HSE06+BSE predicts that gurimite (barium orthovanadate) (+1.5% uniaxial strain along [1-100]) (remark: doubtful: the result may have an error that comes from the set-up or the analysis) has an excitation energy of the lowest-lying bright excitonic state of 4.005 eV.